Calculated properties

DFT (r2SCAN) run on W2CoIr3 (P21/m) finished: D_calc = 19.68 g/cc, energy relative to competing phases = 48 meV atom⁻¹, E_coh per atom = 7.24 eV/atom, N(E_F) = 0.61 per eV per atom
DFT (PBEsol) run on Ni2GaSi (P21/m) finished: D_calc = 7.23 g/cc, energy relative to competing phases = 62 meV atom⁻¹, N(E_F) = 0.30 per eV per atom